DFT results

Calculations on Ba2AuN in Fd-3m with r2SCAN+rVV10 yield a V/N of 27.8 Å³ per atom.